Simulation summary

PBEsol ΔSCF on r2SCAN+rVV10 geometries gives a surface As atom (bonded to Ga, and to N of the adsorbate; 0.1 Å above the adsorbate-free surface's top heavy atom) beside reacted NF3 (split into FN (on As and Ga) and 2 × F (on Ga)) on clean (110)-oriented GaAs surface (adsorbed at an areal density of 0.74/nm²) (remark: its lab check passed, but had no case like this; its calibration, in a metal, may not carry over; other products may be lower; less sure, as electrons probably drifted into a level that the hole pulls down) an As 3d5/2 core ionization energy (relative to the vacuum level of the surface with no adsorbate, calibrated using one experimental peak) of 46.44 eV.
r2SCAN+rVV10 gives the band of the O-H stretch of OH bonded to Si (2 modes per cell) at the reacting site before the step O-SiMe3* + AlCl3 → O-AlCl2* + SiMe3Cl (earlier: SiMe3(NMe2) binds at O-H and loses NMe2 as HNMe2) on low-cristobalite SiO$_2$(101) (single-silanol coverage: 4.9 nm⁻²) (computational cell 1.6 nm² in area) a mean length of the bonds involved in the stretch of 0.963 Å and a bond-parallel Cartesian force constant k$_∥$ between the two bonded atoms of 49.0 eV/Å².
r2SCAN + one-dimensional multiphonon theory with HSE06 coupling predicts that the hydrogen–sulfur complex (H$_{\mathrm{i}}$–S$_{\mathrm{O}}$) in monoclinic hafnium oxide (space group P2$_1$/c) (O site with 3 Hf ligands, mean bond length 2.08 Å, net spin moment 1 μB when the charge is +2 and 0 μB when it is +1) (remark: it has rearranged away from the named sites; one charge is never the lowest (negative U); from an extrapolated curve; other routes probably dominate; such values missed their lab check badly, and real capture can be far faster) has a direct multiphonon electron capture cross-section at room temperature, charge state +2 of 1.4e-24 cm².
PBE0-D3(BJ) on r2SCAN+rVV10 geometries predicts that the reaction S-S + HBr → S-Br + H-S of one molecule with one S-S bond in amorphous GeS2 (at one 2.05 Å bond picked for a low transition state, with the attacked S bonded to 1 S and 1 Ge, and the leaving S to 1 S and 1 Ge at an angle of 101° to the bond) (remark: barely checked against measurements; a learned potential made the glass; other bonds change too; probably about 0.2 eV too low, to judge by coupled cluster on molecules; the highest of 2 saddles) has a TS energy (relative to the isolated molecule and bare glass) of 0.75 eV and an energy barrier relative to the most stable pre-reaction complex at the bond of 1.26 eV.
rev-vdW-DF2//r2SCAN+rVV10 gives the reaction Si-H* + CoCp(CO)2 → Si-Co(CO)2* + CpH (ligand exchange on a hydrogen-ended surface) on H-terminated Si(100)-(2×1) with one H per dimer atom (slab model with a 1.18 nm² lateral cell) (remark: not checked against measurements; the saddle covers only part of the step) a surface reaction barrier from the adsorbed reactant, E$_{act}$ of 1.25 eV, an E$_{TS}$ relative to separated reactants of 0.86 eV, a reverse activation barrier measured from the adsorbed final state of 1.53 eV and an E$_a$,overall incl. desorption (largest energy increase from any state to a later one) of 1.25 eV.
r2SCAN molecular dynamics gives one impact of a neutral 25 eV Ar atom on bare (100)-oriented MgO surface (0° (normal) incidence, 1.09 Å from O and 1.11 Å from Mg, both at zero depth, 0 K, depth below the topmost host atom, negative for positions above it) (remark: one trajectory, not a mean) a projectile depth d(t = 38.1 fs) of -0.63 Å, a projectile depth d(t = 79 fs) of -0.26 Å, a projectile depth d(t = 129.9 fs) of -1.44 Å, a projectile depth d(t = 154.5 fs) of -2.74 Å, a projectile depth d(t = 165.7 fs) of -3.38 Å and a projectile depth d(t = 188.1 fs) of -4.66 Å.
HISS gives Si on Ga's site next to a vacancy of Ga in wurtzite GaN (space group P63mc) (net spin 1 μB at charge +1 and 2 μB at charge 0) (remark: the spin is unsure; may be a broken-symmetry spin state; such values missed their lab check) a photoluminescence linewidth at 0 K for recombination of a conduction-band electron with the defect in charge state +1 of 0.43 eV and a 0 K emission peak width (FWHM) for capture of a VBM hole by the 0 charge state of 0.44 eV.
r2SCAN+rVV10 predicts that the band of the O-H stretch of weakly hydrogen-bonded OH bonded to Al (4 modes per cell) at the reacting site before the step O-H* + MoO2Cl2 → O-MoO2Cl* + HCl on AlN(10-10), with one OH on each top Al and one H on each top N (0.9 nm² cell) (remark: rough for a hydrogen-bonded group) has a Morse estimate of the anharmonic vibrational wave number of 3560 cm-1.
r2SCAN meta-GGA predicts that polar orthorhombic (Pca21) Hf0.5Zr0.5O2 with Mg on 3.12% of the cation sites and W on 3.12% of the cation sites (stress-free, one quasi-random Hf15Zr15MgWO64 cell, uniform polarization reversal through the tetragonal structure) (remark: not checked against measurements; the tetragonal structure is no minimum here, so the path may pass by others) has a ferroelectric switching energy barrier of 51.2 meV per formula unit, an E$_{reversed}$ − E$_{initial}$ (dopants fixed in place) of -0.1 meV per formula unit and a c-axis spontaneous polarization, half the polarization change on switching of 50.7 μC cm⁻².
HSE06 ΔSCF on r2SCAN+rVV10 geometries predicts that an O atom (in CHO2; bonded to C, and to 2 La of the surface; accepting an H bond from O) of the adsorbed product of the step OH* + HCOOH → O2CH* + H2O on hydroxylated hexagonal La$_2$O$_3$(0001) (10.0 OH/nm²) (adsorbed at an areal density of 0.83/nm²) (remark: not checked against measurements; one of several forms of this termination; the surface is metastable, as it has a lower form; the product may have lower forms; a little less sure, as it converged slowly) has a ΔBE(O 1s) vs. O bonded to C in HCOOH(g) of -3.02 eV.
DD-r2SCAN + one-dimensional multiphonon theory with HSE06 coupling predicts that In on Zn's site next to a vacancy of Zn in wurtzite ZnO (space group P63mc) (net spin 1 μB at charge 0 and 0 μB at charge -1) (remark: the carrier changes its orbital on the way; from an extrapolated curve; near or past the s-wave limit, so it only shows fast capture; depends on where the coupling is taken; such values missed their lab check badly, and real capture can be far faster) has a direct MPE hole capture cross section at room temperature (initial charge -1) of 5.5e-14 cm².
LAK on r2SCAN geometries gives an O atom (bonded to 3 Ga; 3.98 Å from the defect) at an O vacancy with one H 2.7 Å away (charge -1; as H on metal; the missing O was bonded to 1 In and 2 Zn; the metals nearest to the vacant site are Zn at 1.2 Å, Zn at 1.8 Å, In at 2.3 Å, Ga at 2.9 Å and Ga at 2.9 Å) in amorphous InGaZnO4 (remark: such values missed their lab check; a learned potential made the glass; metals trap two of the electrons, and in HSE06 such forms are almost never as stable as charge +1) a nuclear quadrupole coupling constant C_Q of ¹⁷O of 4.58 MHz.
RPBE//rev-vdW-DF2 gives SiH$_3$N(CH$_3$)$_2$ on Si-terminated NbSi$_2$(10-12) with a preadsorbed CH$_3$O density of 3.9 × 10¹⁴ cm⁻² (slab area 1.53 × 10⁻¹⁴ cm² per cell) (remark: the same calculation in rev-vdW-DF2 missed its lab check on clean surfaces; an adsorbed state may be short-lived; it may split as it lands) a change in adsorbate binding energy from the clean surface (positive = weakened, negative = strengthened) of 0.54 eV.
HSE06 hybrid DFT gives a •N≡Ga3 dangling bond with an added H, near the interface of HfO$_2$ on GaN(0001) (depth 1.2 Å in the GaN, N-polar (000-1) face against HfO$_2$, interface 2) (remark: one site in one model; a lower structure may be missing; not checked against measurements) an energy required to remove the H atom to a free neutral atom at fixed defect charge 0 of 4.69 eV, a binding energy (BE) relative to gas-phase atomic H (E$_F$ − E$_{VBM}$ = 0 in GaN, positive means bound) of 4.69 eV, a H binding energy E$_b$ (free-atom reference, positive if bound, E$_F$ at GaN midgap) of 3.79 eV and a H binding energy E$_b$ (free-atom reference, positive if bound, E$_F$ at the GaN CBM) of 2.19 eV.
PW6B95-D3(BJ)//ωB97X-D3(BJ) gives the reactant complex (RC) of the protolysis In(CH$_3$O)$_2$F(g) + CH$_3$OH(g) → In(CH$_3$O)$_3$(g) + HF(g) (in the singlet electronic state) (remark: not checked against measurements) an enthalpy at 298 K with respect to the infinitely separated reactants of -77.2 kJ/mol.
PBEsol on HSE06 geometries gives an oxygen divacancy (V$_{\mathrm{O}}$–V$_{\mathrm{O}}$) in zircon-type ZrSiO$_4$ (charge -3, spin 1/2, about C1 symmetry, nucleus: O with 1 Si at 1.61 Å and 2 Zr at 2.18 to 2.42 Å, 3.73 Å from the atom with the most spin) (remark: the sign means little, as η is near 1) a ¹⁷O C$_Q$ of -2.31 MHz.
ωB97M-V//r2SCAN+rVV10 predicts that the reaction Li* + F* + Hacnac(g) → Li(acnac)* + HF(g) (acnac = 4-iminopent-2-en-2-olate) at a top Li atom (originally bonded to 5 F) on LiF(100) (1.18 nm² cell) (remark: not checked against measurements) has a reaction energy ΔE for taking up the ligand of 1.36 eV.
r2SCAN meta-GGA predicts that the hydrogen–titanium complex (H$_{\mathrm{i}}$–Ti$_{\mathrm{Hf}}$) in zircon-type hafnium silicate (charge 0, C1 symmetry, local vibrational mode: the highest of 3, mainly a stretch of O-H) has a harmonic wavenumber of 3400 cm-1, a harmonic frequency with the defect's H replaced by D of 2474 cm-1 and a ¹⁸O-labelled mode wavenumber in the harmonic approximation (label replacing one ¹⁶O at 0.98 Å from the H of the defect) of 3389 cm-1.
HSE06 on r2SCAN geometries predicts that a Ga atom (bonded to 5 O at 1.87 to 2.13 Å) in indium gallium oxide (amorphous, 1 In per 5 Ga) (melt-quench model no. 5, without defects) (remark: such values missed their lab check; a learned potential made the glass) has a ⁷¹Ga quadrupolar coupling constant C_Q of -12.1 MHz.
PBE0-D3(BJ) on r2SCAN+rVV10 geometries predicts that the reaction P=O + HCl → P(Cl)-OH of one molecule with one P=O bond in phosphosilicate glass (PSG) with P:Si = 1:8 (Si$_{32}$P$_4$O$_{74}$ model) (1.45 Å P=O bond (chosen for low TS and low product), P attacked with 4 O neighbours, the O of the double bond with 1 P neighbours) (remark: the glass is a bond-switching model; a higher saddle may lie on the way) has a calculated HOMO–LUMO gap of the transition-state cell at Γ of 6.58 eV.
PBEsol on r2SCAN geometries gives migration of the sodium interstitial in ZrB$_2$ (zirconium diboride) (space group P6/mmm) (remark: not checked against measurements) an activation energy for migration within the (001) plane of 0.76 eV and a migration barrier in all three dimensions of 2.03 eV.
r2SCAN+rVV10//rev-vdW-DF2 gives CH$_3$CH(CH$_3$)OH(ads) on CO-precovered Mo(110) with a CO areal density of 10.7 × 10^14 cm⁻² (slab area 1.12 × 10⁻¹⁴ cm² per cell) (remark: the same calculation in rev-vdW-DF2 missed its lab check on clean surfaces; it binds differently on the clean surface) a change in adsorbate binding energy from the clean surface (positive = weakened, negative = strengthened) of 0.93 eV.
PW6B95-D3(BJ)//ωB97X-D3(BJ) predicts that the protolysis reaction InF$_3$(g) + HN(CH$_3$)$_2$(g) → In(N(CH$_3$)$_2$)F$_2$(g) + HF(g) has a ΔH$_{rxn}$ at 298 K of 28.5 kJ/mol.
r2SCAN meta-GGA predicts that an O atom (bonded to 3 In; to 4 In without the defect; 3.94 Å from the defect) at interstitial H (charge +1; as a hydroxyl; nearest metals Ga at 2.5 Å, In at 2.7 Å, Zn at 2.8 Å, Ga at 3.1 Å and In at 3.1 Å) in a-InGaZnO (In:Ga:Zn = 3:2:1) (remark: not checked against measurements; a learned potential made the glass; includes a lasting rearrangement of the glass; without the cell's charged background, about 0.2 eV higher per unit of positive charge; with the core hole its sign may differ) has an O 1s BE shift (initial state only) vs. mean O BE of the defect-free film of -0.61 eV and an initial-state chemical shift of the O 1s XPS binding energy from the same atom's defect-free value of -0.40 eV.
ωB97M-V//r2SCAN+rVV10 predicts that the reaction HfCl2* + F* + HCl(g) → HfCl3* + HF(g) at a top Hf atom (originally bonded to 6 F) on HfF$_4$(-111) (periodic surface cell, 1.78 nm² in area) (remark: not checked against measurements; a state may be metastable) has a reaction energy ΔE for taking up the ligand of 0.55 eV.
rev-vdW-DF2 gives an ordered monolayer of the phosphonic acid C11H25O4P (R-PO(OH)2 → RPO3H* + ½ H2, R = 11-hydroxyundecyl) on (111) face of bare nickel (3.21 molecules/nm², 1 per cell) (remark: this kind of calculation missed its lab check) a height of the monolayer's topmost atom above that of the uncoated surface, excluding hydrogen atoms of 11.2 Å.
PBE0-D3(BJ)//ωB97X-D3(BJ) gives the gas-phase abstraction Al(CH3)3 + CF3 → Al(CH2)(CH3)2 + CHF3 (remark: the same calculation in ωB97M-V missed its lab check on activation energies) an enthalpy of the doublet transition state relative to the separated reactants at 298 K of 20.6 kJ/mol.
harmonic transition-state theory on rev-vdW-DF2 predicts that metal–ligand bond cleavage on Rh(111) (Rh(cyclo[C(CHCH$_3$)CHCHCHCH])(chd)* → Rh(chd)* + cyclo[C(CHCH$_3$)CHCHCHCH]*) (chd: 1,3-cyclohexadiene) (remark: this method missed its lab check on barriers) has a log10 of the reverse reaction rate per site in s⁻¹ at unit coverages and 300 °C of 3.6.
harmonic transition-state theory on r2SCAN+rVV10//rev-vdW-DF2 gives the reaction H2O2* → 2 OH* on Ir(111) precovered with 2.5 Me-amd per nm² (1.61 nm² cell, Me-amd: N,N'-dimethylacetamidinate) (remark: the same calculation in rev-vdW-DF2 missed its lab check on clean surfaces' barriers; any barrier to entering the layer is left out) a log10 of the reactive sticking probability at 300 °C, assuming no blocking by the layer of 0.0.
HSE06 on r2SCAN geometries gives an O atom (bonded to 3 In at 2.09 to 2.13 Å) in amorphous In-Ga-Zn oxide (In:Ga:Zn = 5:1:6) (defect-free, quenched sample 6) (remark: such values missed their lab check; a learned potential made the glass) a nuclear quadrupole coupling constant C_Q of ¹⁷O of 4.53 MHz.
BEEF-vdW on rescaled rev-vdW-DF2 geometries predicts that diffusion of subsurface B toward the Si-terminated NiSi$_2$(111) surface (B_sub → B_ads at 2.0 atoms nm⁻², minimum-energy sites, subsurface site taken within the first 2.58 Å) (remark: not checked against measurements; a host atom moved far off its site; metastable, as a structure with a displaced host atom lies lower; a lower route may have been missed; a lower minimum on the inner side makes the barrier from there higher; the saddle leads to a state with a displaced host atom) has an overall energy barrier without zero-point correction of 0.32 eV.
DFT (PBEsol) predicts that Mn replacing Mo at the coincidence heterointerface of the tetragonal polymorph of MoSi$_2$, (110) face, and the Ti-terminated (111) face of TiN (1 solute per 0.71 nm², 4:9 surface unit cell match, twist angle 0.1°, TiN strain 0.9% and 0.6%) (remark: the same calculation in r2SCAN missed its lab check; an idealized interface, with no sites tried inside the TiN; the conductor would break within itself first) has a solute-induced change in the work of separation per solute atom in the Rice-Wang model, solute on the TiN side after fracture (negative = embrittling) of 2.49 eV.